Relaxed structures from a DFT study of these cases:
- Cu on Si's site with added H near the interface of SiO2 on Si(001)
- Cu on Si's site near the interface of SiO2 on Si(001)

They can include metastable forms and reference structures, such as a clean host or a free molecule. Learned potentials proposed many of the starting structures, and made any amorphous part.

A periodic cell (CuH6O86Si165, net moment 1 μB), relaxed in HSE06:
258
Lattice="12.1738 0 0 0 12.1738 0 -0.3008 0.1299 29.8115" pbc="T T T"
O 0.966 8.339 0.038
O 5.98 6.093 0.135
Si 9.368 11.272 0.134
O 3.82 1.389 0.253
Si 2.461 8.963 0.421
O 10.429 10.123 0.517
Si 2.268 0.933 0.568
Si 5.3 1.927 0.72
Si 4.491 5.569 0.65
Si 7.467 6.634 0.698
Si 11.724 7.694 0.659
Si 7.127 10.581 0.657
Si 11.908 3.925 0.768
Si 9.563 3.306 0.929
O 9.866 0.338 1.026
Si 2.326 10.993 1.704
Si 3.521 7.353 1.839
Si 6.119 0.089 1.95
Si 1.119 2.447 1.972
Si 12.101 5.887 2.011
Si 7.21 8.606 1.959
Si 10.911 9.449 1.95
Si 4.827 3.75 2.08
Si 8.416 4.986 2.066
Si 9.66 1.413 2.242
Si 0.52 10.429 3.186
Si 4.176 11.572 3.163
Si 2.924 3.158 3.326
Si 1.769 6.657 3.276
Si 5.327 8.023 3.256
Si 6.643 4.297 3.429
Si 10.249 5.573 3.412
Si 9.043 9.11 3.358
Si 7.805 0.702 3.458
Si 11.585 1.794 3.464
Si 3.547 1.237 4.569
Si 1.129 8.562 4.559
Si 4.75 9.818 4.642
Si 10.877 3.691 4.705
Si 2.366 4.931 4.734
Si 5.993 6.192 4.656
Si 8.441 10.979 4.694
Si 12.124 12.122 4.737
Si 7.204 2.495 4.807
Si 9.652 7.36 4.784
Si 1.78 0.628 6.019
Si 5.327 1.847 6.031
Si 4.203 5.542 6.049
Si 11.524 7.99 6.034
Si 2.931 9.171 5.985
Si 6.587 10.385 6.024
Si 9.066 3.086 6.091
Si 0.521 4.321 6.054
Si 7.798 6.749 6.076
Si 10.261 11.582 6.065
Si 5.978 0.036 7.39
Si 9.673 1.254 7.422
Si 1.14 2.469 7.37
Si 4.774 3.688 7.388
Si 8.432 4.914 7.424
Si -0.074 6.15 7.396
Si 3.564 7.365 7.385
Si 7.19 8.575 7.415
Si 10.874 9.777 7.424
Si 2.357 10.988 7.378
Si 7.815 0.655 8.739
Si 2.953 3.081 8.737
Si 1.751 6.738 8.749
Si 0.526 10.433 8.747
Si 11.503 1.896 8.765
Si 6.601 4.276 8.76
Si 10.273 5.539 8.759
Si 5.379 7.943 8.781
Si 9.027 9.168 8.764
Si 4.161 11.584 8.756
Si -0.077 0.082 10.123
Si 3.558 1.257 10.098
Si 7.239 2.474 10.122
Si 10.924 3.74 10.143
Si 2.373 4.902 10.101
Si 5.99 6.093 10.133
Si 9.605 7.327 10.116
Si 1.109 8.58 10.059
Si 4.763 9.767 10.123
Si 8.415 11.01 10.099
Si 5.397 1.846 11.446
Si 11.443 7.997 11.403
Si 2.91 9.121 11.444
Si 10.235 11.665 11.44
Si 1.742 0.69 11.493
Si 9.077 3.128 11.469
Si 0.605 4.357 11.53
Si 4.172 5.451 11.512
Si 7.811 6.681 11.514
Si 6.588 10.391 11.461
Si 10.78 9.805 12.736
Si 9.68 1.322 12.821
Si 0.047 6.3 12.787
Si 3.448 7.273 12.802
Si 7.12 8.528 12.782
Si 2.3 10.959 12.758
Si 5.989 12.219 12.822
Si 1.217 2.523 12.921
Si 4.82 3.616 12.87
Si 8.5 4.889 12.922
Si 7.826 0.749 14.149
Si 8.944 9.197 14.091
Si 0.452 10.322 14.07
Si 4.132 11.511 14.104
Si 11.505 1.923 14.204
Si 10.452 5.58 14.186
Si 5.286 7.907 14.165
Si 6.617 4.219 14.278
Cu 1.774 6.549 14.332
Si 3.086 2.982 14.35
Si 9.706 7.428 15.412
Si 0.962 8.474 15.435
Si 8.351 11.057 15.412
Si -0.122 12.158 15.413
Si 5.967 6.127 15.494
Si 4.749 9.743 15.514
Si 3.594 1.025 15.62
Si 10.978 3.752 15.617
Si 7.166 2.381 15.748
Si 2.646 4.875 15.664
Si 7.938 6.595 16.628
Si 2.792 9.242 16.731
Si 6.42 10.904 16.746
Si 10.254 11.433 16.712
Si 1.768 12.196 16.795
Si 8.924 3.571 16.858
Si 0.767 4.297 16.925
Si 11.232 8.482 16.869
Si 5.536 1.017 16.988
O 8.314 5.074 17.092
Si 4.415 5.445 17.11
O 2.228 10.688 17.244
O 10.716 9.967 17.274
O 0.456 5.721 17.646
H 9.992 0.157 17.867
H 5.054 4.319 17.853
O 7.824 7.613 17.896
O 3.056 8.293 18.049
O 6.883 10.147 18.137
O 1.315 0.67 18.218
O 1.023 3.255 18.161
O 11.374 7.818 18.347
O 9.252 3.121 18.398
Si 4.163 7.246 18.634
Si 11.736 6.33 18.832
Si 7.013 8.674 18.796
O 5.515 8.095 18.943
Si 1.59 2.029 19.032
O 10.386 5.472 18.989
Si 4.604 1.308 19.2
O 3.199 2.158 19.231
Si 9.686 4.149 19.582
O 4.31 11.992 19.811
O 3.729 6.721 20.134
O 5.628 2.087 20.183
O 0.413 6.351 20.182
O 7.818 8.827 20.184
O 0.783 1.929 20.434
O 8.417 4.629 20.431
O 10.771 3.393 20.471
H 2.123 10.993 20.629
O 6.092 5.74 20.795
O 10.585 0.86 21.14
O 8 1.454 21.095
H 2.423 7.946 21.09
O 8.716 11.137 21.132
Si 3.458 11.382 21.076
Si 11.54 2.177 21.168
Si 4.718 6.357 21.386
Si 6.548 2.015 21.508
Si 7.28 4.917 21.515
Si 8.115 9.689 21.519
Si 9.111 0.428 21.66
Si 0.545 6.963 21.661
O 1.725 8.057 21.741
O 4.208 10.1 21.711
O 6.717 3.512 22.087
O 11.335 7.672 22.066
O 3.355 0.355 22.216
O 5.057 7.695 22.212
O 4.025 5.229 22.305
O 6.722 9.806 22.315
O 9.188 9.012 22.494
O 5.861 1.083 22.65
O 0.794 5.698 22.636
Si 5.238 9.251 22.603
O 11.78 2.644 22.698
O 7.783 5.806 22.771
Si 4.337 1.141 23.221
O 3.899 2.687 23.184
O 9.982 4.569 23.205
Si 10.383 8.237 23.221
O 9.04 0.516 23.276
Si 3.888 4.238 23.574
Si 11.016 3.503 23.835
Si 8.962 5.638 23.863
O 9.733 7.032 24.091
Si 1.087 5.313 24.165
O 11.255 9.156 24.233
O 4.999 9.419 24.203
O 2.473 4.524 24.277
O 11.304 0.238 24.484
Si 9.854 0.932 24.598
O 4.241 0.461 24.695
O 10.111 2.519 24.737
O -0.068 4.312 24.711
O 5.052 4.525 24.668
O 1.142 6.664 25.031
O 1.697 11.998 24.981
O 4.804 7.056 25.165
O 8.409 5.111 25.279
Si 5.434 8.51 25.473
O 7.057 8.506 25.64
Si 0.224 12.154 25.628
Si 11.174 9.373 25.844
Si 3.086 12.282 25.773
O 9.069 0.459 25.905
Si 4.951 5.612 25.861
O 9.588 9.418 26.13
O -0.244 10.743 26.307
Si 1.125 7.372 26.477
O 2.26 8.523 26.514
O 0.321 1.305 26.597
O 11.87 8.13 26.632
Si 8.072 9.274 26.648
O 2.912 1.395 26.749
O 6.289 5.732 26.744
O 3.304 11.01 26.739
Si 7.762 5.079 26.75
O 3.691 5.22 26.772
O 7.47 10.767 26.837
O 4.809 8.987 26.892
O 7.475 3.563 27.209
Si 8.292 12.11 27.199
Si 3.314 9.486 27.266
Si 1.563 1.927 27.478
O 1.756 3.547 27.638
O 1.401 6.203 27.582
O 7.292 1.052 27.777
Si 2.489 5.003 27.817
O 8.727 5.895 27.769
O 8.163 8.485 28.053
Si 7.295 2.529 28.427
O 9.33 11.741 28.381
Si 8.736 7.163 28.809
O 1.284 1.22 28.91
O 3.004 9.395 28.855
H -0.171 4.291 29.17
H 6.036 10.494 29.23
O 5.9 2.605 29.262
O 3.172 5.176 29.279
O 8.556 2.828 29.382
O 10.26 7.435 29.351

A periodic cell (CuH6O86Si165, charge -1), relaxed in HSE06:
258
Lattice="12.1738 0 0 0 12.1738 0 -0.3008 0.1299 29.8115" pbc="T T T"
O 0.971 8.331 0.032
O 5.985 6.083 0.13
Si 9.371 11.263 0.131
O 3.826 1.38 0.245
Si 2.466 8.955 0.42
O 10.436 10.119 0.514
Si 2.275 0.925 0.566
Si 5.305 1.918 0.719
Si 4.496 5.561 0.651
Si 7.47 6.625 0.701
Si 11.729 7.686 0.657
Si 7.131 10.57 0.656
Si 11.914 3.915 0.768
Si 9.569 3.3 0.929
O 9.866 0.337 1.011
Si 2.331 10.983 1.702
Si 3.526 7.345 1.839
Si 6.123 0.079 1.948
Si 10.916 9.44 1.949
Si 1.127 2.437 1.97
Si 12.106 5.878 2.009
Si 7.213 8.595 1.959
Si 4.832 3.741 2.079
Si 8.421 4.978 2.066
Si 9.665 1.403 2.237
Si 0.526 10.416 3.185
Si 4.181 11.561 3.162
Si 2.93 3.147 3.327
Si 1.774 6.646 3.277
Si 5.331 8.013 3.259
Si 6.648 4.286 3.429
Si 10.255 5.562 3.412
Si 9.048 9.098 3.355
Si 7.812 0.691 3.454
Si 11.591 1.779 3.459
Si 3.553 1.225 4.568
Si 1.133 8.551 4.561
Si 4.755 9.808 4.644
Si 10.885 3.676 4.7
Si 2.372 4.92 4.736
Si 5.997 6.181 4.658
Si 8.445 10.967 4.69
Si -0.046 12.109 4.735
Si 7.211 2.482 4.805
Si 9.658 7.349 4.784
Si 1.785 0.613 6.016
Si 5.336 1.832 6.03
Si 11.529 7.978 6.036
Si 2.936 9.158 5.988
Si 6.593 10.375 6.024
Si 9.077 3.07 6.086
Si 0.525 4.307 6.054
Si 4.207 5.528 6.053
Si 7.804 6.739 6.076
Si 10.264 11.566 6.062
Si 9.676 1.235 7.419
Si 1.143 2.45 7.366
Si 4.781 3.67 7.388
Si 8.443 4.899 7.415
Si -0.07 6.137 7.398
Si 3.57 7.352 7.388
Si 7.196 8.566 7.416
Si 10.878 9.766 7.427
Si 2.362 10.977 7.38
Si 5.983 12.197 7.397
Si 7.822 0.642 8.748
Si 2.956 3.057 8.732
Si 6.617 4.259 8.75
Si 0.531 10.422 8.749
Si 11.503 1.876 8.761
Si 10.274 5.528 8.759
Si 1.755 6.723 8.751
Si 5.388 7.934 8.781
Si 9.032 9.158 8.769
Si 4.167 11.566 8.762
Si -0.072 0.069 10.13
Si 3.555 1.236 10.105
Si 7.245 2.465 10.129
Si 10.927 3.72 10.13
Si 2.381 4.876 10.09
Si 6.011 6.075 10.116
Si 9.613 7.319 10.122
Si 1.113 8.571 10.059
Si 4.756 9.748 10.133
Si 8.422 10.997 10.112
Si 5.396 1.835 11.448
Si 11.453 7.978 11.405
Si 1.742 0.663 11.514
Si 9.085 3.126 11.474
Si 0.597 4.343 11.507
Si 4.2 5.439 11.472
Si 7.815 6.675 11.516
Si 2.915 9.079 11.457
Si 6.587 10.376 11.465
Si 10.246 11.647 11.455
Si 9.69 1.318 12.826
Si 0.12 6.287 12.765
Si 3.379 7.175 12.788
Si 7.099 8.512 12.795
Si 10.796 9.784 12.754
Si 2.282 10.915 12.778
Si 5.979 12.206 12.822
Si 1.217 2.521 12.917
Si 4.826 3.619 12.858
Si 8.53 4.897 12.934
Si 7.821 0.748 14.139
Si 5.227 7.889 14.138
Si 8.94 9.184 14.09
Si 0.445 10.287 14.13
Si 4.115 11.51 14.108
Si 11.51 1.928 14.218
Si 10.502 5.615 14.178
Si 3.08 3.035 14.345
Si 6.622 4.225 14.267
Cu 1.751 6.671 14.357
Si 9.747 7.454 15.438
Si 8.34 11.053 15.397
Si -0.131 12.15 15.416
Si 5.967 6.14 15.48
Si 4.701 9.726 15.517
Si 3.579 1.061 15.596
Si 10.992 3.775 15.615
Si 2.628 4.95 15.643
Si 0.926 8.461 15.562
Si 7.168 2.386 15.737
Si 7.949 6.605 16.601
Si 6.397 10.891 16.716
Si 10.222 11.467 16.718
Si 8.93 3.584 16.84
Si 2.738 9.302 16.788
Si 1.763 12.243 16.794
Si 0.772 4.358 16.928
Si 11.221 8.563 16.949
Si 5.526 1.017 16.961
O 8.31 5.082 17.081
Si 4.402 5.487 17.097
O 2.305 10.791 17.321
O 10.628 10.02 17.371
O 0.404 5.78 17.634
H 9.934 0.248 17.822
H 5.02 4.367 17.87
O 7.81 7.615 17.879
O 3.058 8.366 18.116
O 6.868 10.151 18.12
O 1.271 0.764 18.184
O 1.054 3.359 18.204
O 9.251 3.132 18.387
O 11.315 7.861 18.424
Si 4.156 7.283 18.636
Si 11.702 6.362 18.841
Si 7.013 8.681 18.779
Si 1.591 2.09 19.027
O 10.361 5.491 19.013
O 5.522 8.1 18.98
Si 4.607 1.313 19.178
O 3.203 2.165 19.236
Si 9.672 4.153 19.575
O 4.323 12.003 19.814
O 3.721 6.727 20.134
O 5.636 2.09 20.167
O 0.403 6.343 20.183
O 7.834 8.84 20.163
O 0.787 1.965 20.435
O 8.399 4.613 20.434
O 10.752 3.399 20.477
H 2.131 10.991 20.611
O 6.082 5.737 20.799
O 10.593 0.867 21.142
O 8.003 1.463 21.098
H 2.412 7.946 21.074
O 8.72 11.146 21.132
Si 3.462 11.386 21.061
Si 11.54 2.192 21.162
Si 4.709 6.362 21.378
Si 6.544 2.014 21.496
Si 7.267 4.91 21.514
Si 8.121 9.693 21.501
Si 9.117 0.436 21.655
Si 0.545 6.956 21.656
O 1.728 8.047 21.742
O 4.212 10.107 21.71
O 6.701 3.508 22.093
O 11.338 7.665 22.075
O 3.343 0.351 22.213
O 5.054 7.694 22.214
O 4.016 5.235 22.306
O 6.728 9.8 22.302
O 9.192 9.017 22.482
O 5.854 1.076 22.634
O 0.795 5.692 22.636
Si 5.243 9.252 22.591
O 11.778 2.652 22.698
O 7.774 5.799 22.772
Si 4.332 1.137 23.208
O 3.897 2.685 23.18
O 9.982 4.575 23.21
Si 10.379 8.238 23.216
O 9.044 0.521 23.274
Si 3.886 4.237 23.567
Si 11.015 3.507 23.835
Si 8.955 5.64 23.86
O 9.719 7.039 24.089
Si 1.088 5.309 24.163
O 11.25 9.157 24.233
O 5.01 9.421 24.195
O 2.472 4.516 24.279
O 11.308 0.24 24.482
Si 9.857 0.934 24.594
O 4.242 0.459 24.686
O 10.113 2.52 24.739
O -0.07 4.313 24.715
O 5.05 4.523 24.664
O 1.147 6.661 25.029
O 1.699 11.995 24.978
O 4.807 7.056 25.16
O 8.407 5.111 25.278
Si 5.439 8.509 25.465
O 7.061 8.501 25.639
Si 0.226 12.153 25.625
Si 11.175 9.371 25.842
Si 3.09 12.279 25.766
O 9.075 0.454 25.902
Si 4.95 5.611 25.856
O 9.591 9.414 26.136
O -0.243 10.741 26.304
Si 1.129 7.369 26.474
O 2.264 8.52 26.51
O 0.326 1.303 26.595
O 11.875 8.128 26.628
Si 8.074 9.27 26.649
O 2.917 1.392 26.743
Si 7.76 5.077 26.749
O 6.286 5.729 26.741
O 3.307 11.007 26.733
O 3.69 5.222 26.767
O 7.471 10.763 26.83
O 4.813 8.986 26.884
O 7.474 3.56 27.207
Si 8.297 12.104 27.195
Si 3.318 9.483 27.263
Si 1.569 1.922 27.477
O 1.761 3.543 27.634
O 1.403 6.2 27.581
O 7.299 1.049 27.772
Si 2.493 5 27.816
O 8.726 5.894 27.766
O 8.162 8.481 28.053
Si 7.3 2.525 28.426
O 9.333 11.728 28.375
Si 8.737 7.159 28.811
O 3.008 9.389 28.85
O 1.291 1.212 28.905
H -0.167 4.281 29.168
H 6.044 10.484 29.226
O 5.905 2.596 29.26
O 3.177 5.171 29.275
O 10.264 7.431 29.346
O 8.564 2.826 29.376

A periodic cell (CuH6O86Si165, charge -1, net moment 2 μB), relaxed in HSE06:
258
Lattice="12.1738 0 0 0 12.1738 0 -0.3008 0.1299 29.8115" pbc="T T T"
O 0.964 8.338 0.035
O 5.978 6.089 0.132
Si 9.365 11.271 0.137
O 3.819 1.387 0.25
Si 2.459 8.962 0.423
O 10.43 10.127 0.519
Si 2.268 0.932 0.572
Si 5.298 1.925 0.723
Si 4.489 5.567 0.652
Si 7.464 6.632 0.702
Si 11.722 7.694 0.662
Si 7.125 10.579 0.662
Si 11.907 3.922 0.773
Si 9.561 3.307 0.934
O 9.86 0.344 1.019
Si 2.325 10.99 1.708
Si 3.519 7.351 1.84
Si 6.117 0.087 1.955
Si 1.118 2.444 1.976
Si 12.099 5.886 2.012
Si 7.208 8.602 1.962
Si 10.911 9.449 1.954
Si 4.824 3.748 2.082
Si 8.414 4.986 2.069
Si 9.658 1.411 2.245
Si 0.521 10.426 3.192
Si 4.174 11.57 3.169
Si 2.923 3.155 3.332
Si 1.767 6.654 3.28
Si 5.324 8.021 3.26
Si 6.64 4.296 3.431
Si 10.248 5.571 3.416
Si 9.042 9.105 3.359
Si 7.805 0.699 3.462
Si 11.583 1.79 3.468
Si 3.545 1.234 4.577
Si 1.127 8.559 4.566
Si 4.748 9.814 4.647
Si 10.876 3.688 4.71
Si 2.365 4.929 4.74
Si 5.99 6.191 4.661
Si 8.441 10.972 4.695
Si 12.124 12.12 4.744
Si 7.202 2.495 4.809
Si 9.652 7.357 4.788
Si 1.78 0.624 6.032
Si 5.326 1.848 6.036
Si 11.524 7.984 6.041
Si 2.929 9.167 5.993
Si 6.587 10.379 6.027
Si 9.063 3.085 6.095
Si 0.52 4.318 6.061
Si 4.2 5.542 6.056
Si 7.797 6.746 6.079
Si 10.26 11.57 6.067
Si 5.978 0.034 7.39
Si 9.669 1.244 7.415
Si 1.141 2.468 7.381
Si 4.771 3.689 7.397
Si 8.428 4.913 7.431
Si -0.074 6.145 7.407
Si 3.561 7.363 7.396
Si 7.19 8.57 7.422
Si 10.877 9.77 7.434
Si 2.355 10.981 7.391
Si 7.815 0.651 8.74
Si 11.494 1.88 8.759
Si 2.95 3.094 8.754
Si 6.595 4.282 8.77
Si 10.27 5.532 8.764
Si 1.749 6.735 8.764
Si 5.379 7.943 8.788
Si 9.029 9.158 8.771
Si 0.53 10.412 8.767
Si 4.167 11.585 8.758
Si -0.075 0.073 10.124
Si 3.558 1.259 10.098
Si 7.232 2.469 10.122
Si 10.913 3.716 10.132
Si 2.363 4.908 10.131
Si 9.617 7.322 10.128
Si 1.113 8.564 10.094
Si 4.768 9.773 10.126
Si 8.424 11.007 10.1
Si 5.97 6.094 10.152
Si 11.453 7.949 11.438
Si 10.246 11.65 11.447
Si 1.742 0.69 11.492
Si 5.391 1.853 11.45
Si 9.065 3.119 11.467
Si 0.568 4.338 11.522
Si 7.809 6.678 11.509
Si 2.936 9.123 11.456
Si 6.601 10.394 11.46
Si 4.15 5.495 11.55
Si 10.818 9.791 12.743
Si 9.681 1.314 12.82
Si 0.012 6.22 12.828
Si 7.168 8.541 12.783
Si 2.318 10.967 12.751
Si 5.995 12.223 12.821
Si 1.204 2.517 12.912
Si 4.793 3.625 12.868
Si 8.457 4.873 12.922
Si 3.472 7.331 12.88
Si 8.982 9.202 14.092
Si 0.484 10.334 14.072
Si 4.146 11.51 14.106
Si 7.829 0.75 14.152
Si 11.501 1.921 14.205
Si 10.392 5.545 14.159
Si 5.349 7.939 14.152
Si 3.069 2.974 14.342
Si 6.584 4.218 14.272
Cu 1.763 6.561 14.311
Si 9.717 7.414 15.406
Si 1.027 8.486 15.418
Si 8.366 11.06 15.415
Si -0.104 12.162 15.405
Si 5.974 6.142 15.49
Si 4.768 9.747 15.52
Si 3.6 1.031 15.609
Si 10.967 3.749 15.611
Si 2.608 4.865 15.628
Si 7.162 2.391 15.743
Si 7.947 6.595 16.621
Si 2.798 9.274 16.736
Si 6.431 10.909 16.744
Si 10.28 11.423 16.702
Si 11.278 8.469 16.826
Si 1.783 12.211 16.794
Si 8.924 3.571 16.854
Si 0.767 4.287 16.91
Si 5.541 1.022 16.979
O 8.322 5.076 17.101
Si 4.386 5.46 17.069
O 10.741 9.949 17.241
O 2.284 10.731 17.276
O 0.462 5.714 17.635
H 5.035 4.351 17.832
H 10.026 0.13 17.873
O 7.833 7.612 17.896
O 3.065 8.326 18.064
O 6.884 10.149 18.142
O 1.31 0.685 18.214
O 1.001 3.267 18.179
O 11.393 7.819 18.323
O 9.248 3.121 18.401
Si 4.161 7.252 18.611
Si 11.743 6.333 18.811
Si 7.016 8.67 18.786
O 5.522 8.083 18.947
Si 1.584 2.039 19.03
O 10.392 5.478 18.992
Si 4.603 1.32 19.185
O 3.194 2.164 19.235
Si 9.689 4.154 19.573
O 4.32 12.006 19.815
O 3.73 6.719 20.119
O 5.623 2.1 20.18
O 0.412 6.356 20.172
O 7.817 8.824 20.184
O 0.783 1.928 20.44
O 8.425 4.636 20.436
O 10.765 3.396 20.476
H 2.128 10.998 20.616
O 6.095 5.742 20.794
O 10.582 0.862 21.144
O 7.994 1.453 21.095
H 2.412 7.954 21.068
O 8.715 11.137 21.139
Si 3.461 11.389 21.064
Si 11.538 2.18 21.164
Si 4.716 6.361 21.368
Si 6.543 2.02 21.501
Si 7.282 4.92 21.511
Si 8.112 9.687 21.514
Si 0.543 6.964 21.648
Si 9.107 0.43 21.659
O 1.73 8.05 21.739
O 4.208 10.107 21.707
O 6.72 3.515 22.087
O 11.337 7.677 22.064
O 3.348 0.353 22.216
O 5.051 7.696 22.206
O 4.025 5.232 22.295
O 6.722 9.804 22.316
O 9.184 9.011 22.495
O 5.855 1.09 22.646
O 0.785 5.7 22.629
Si 5.235 9.251 22.594
O 11.777 2.642 22.699
O 7.781 5.807 22.774
Si 4.331 1.143 23.214
O 3.89 2.69 23.182
O 9.98 4.568 23.208
Si 10.382 8.237 23.216
O 9.036 0.523 23.277
Si 3.886 4.243 23.562
Si 11.016 3.503 23.834
Si 8.961 5.638 23.862
O 9.735 7.031 24.09
Si 1.083 5.318 24.156
O 11.252 9.157 24.233
O 4.994 9.418 24.197
O 2.472 4.534 24.269
O 11.301 0.237 24.485
Si 9.852 0.935 24.597
O 4.237 0.465 24.691
O 10.114 2.52 24.742
O -0.067 4.314 24.708
O 5.049 4.526 24.66
O 1.137 6.668 25.025
O 1.693 11.998 24.98
O 4.799 7.056 25.163
O 8.409 5.112 25.28
Si 5.43 8.511 25.467
O 7.053 8.507 25.638
Si 0.221 12.153 25.628
Si 11.171 9.372 25.842
Si 3.084 12.283 25.77
O 9.069 0.459 25.906
Si 4.947 5.61 25.855
O 9.585 9.416 26.131
O -0.247 10.741 26.306
Si 1.123 7.372 26.472
O 2.257 8.524 26.509
O 0.319 1.303 26.598
O 11.868 8.129 26.63
Si 8.068 9.274 26.648
O 2.909 1.394 26.747
O 6.285 5.731 26.738
O 3.302 11.01 26.734
Si 7.759 5.08 26.751
O 3.689 5.215 26.767
O 7.467 10.768 26.832
O 4.805 8.988 26.887
O 7.472 3.564 27.211
Si 8.292 12.109 27.199
Si 3.311 9.486 27.265
Si 1.562 1.924 27.481
O 1.754 3.545 27.637
O 1.401 6.201 27.575
O 7.293 1.054 27.775
Si 2.489 5.002 27.815
O 8.722 5.898 27.769
O 8.158 8.484 28.051
Si 7.294 2.529 28.43
O 9.327 11.735 28.381
Si 8.732 7.164 28.813
O 1.283 1.217 28.91
O 3 9.395 28.851
H -0.174 4.287 29.173
H 6.038 10.494 29.231
O 5.898 2.601 29.262
O 3.172 5.177 29.274
O 10.257 7.439 29.35
O 8.556 2.83 29.382
